Calculated properties

Q: What does r2SCAN give for Fe₂CoRh [#225] (remark: doubtful: it includes the strain energy of another functional's geometry)?
A: The energy of mixing from FeRh and FeCo in the Pm-3m structure is 33.13 meV/atom.